{"formula": "monoclinic Rh5Pt7", "sg": "C2/m, monoclinic", "case": "Al_Pt center (next to 6 Pt and 6 Rh), on 1 of 21 sublattice sites", "xc": "r2SCAN", "substitution energy [eV]": -2.69}
{"formula": "scandium thiophosphate", "case": "two-dimensional (2D) nanosheet", "xc": "HSE06", "electron affinity [eV]": 4.18}
{"formula": "cubic Ni4AuIn", "sg": "F-43m, cubic", "xc": "r2SCAN", "remark": "not the ground state; doubtful", "lattice constant a [Å]": 6.781}
{"formula": "tetragonal LaNiAgSi2", "sg": "P4/nmm, tetragonal", "case": "(100)-oriented surface, 6.3 Å thin film", "xc": "PBEsol", "surface energy [J/m2]": 1.58}
{"formula": "monoclinic Co2Pt2Ni5", "sg": "C2/m, monoclinic", "case": "(001)-oriented surface, 10.8 Å thin film", "xc": "HSE06", "density of states within about 0.2 eV of the Fermi level [states/eV per atom]": 0.249, "spin polarisation near the Fermi level [%]": -24.86, "largest spin moment on one atom [μB]": 2.377}
{"formula": "Fe3Co", "sg": "P4/nmm", "xc": "EAM (force field)", "lowest optical phonon at the zone centre (negative if imaginary) [cm⁻¹]": 110.1}
{"formula": "monoclinic Na5CuAs2", "sg": "C2/m, monoclinic", "xc": "PBEsol", "volume [Å³/atom]": 22.3}
{"formula": "tetragonal Cu3Sn", "sg": "I4/mmm, tetragonal", "expt.": "Cu3Sn (ε): formation enthalpy -31 kJ/mol (298 K)", "xc": "MS-PBEl", "remark": "doubtful: it includes the strain energy of another functional's geometry", "formation energy [eV/atom]": 0.00}